| formula | space group | case | functional | result |
|---|---|---|---|---|
| Zn(OH)2·H2O | P21/m | - | r²SCAN+rVV10 | calculated E_gap 2.90 eV |
| Ba2 Mo1 Na1 O6 | Fm-3m, cubic | - | r²SCAN+U | crystal density 5.58 g/cm^3; decomposition energy (negative if stable) 83 meV atom⁻¹; N(EF) 0.54 per eV per atom |
| KZnSb | P-6m2 | interstitial H | r²SCAN+rVV10, against HSE06's band edges | depth of the donor charge transition level from the CBM 1.21 eV; interstitial hydrogen acceptor energy EA − EV 0.03 eV; ionization energy of the deepest defect level, measured from the nearer band edge 0.03 eV |
| Ce1 Rh1 (111) surface | Cmcm, orthorhombic | - | PBE | work function 3.22 eV |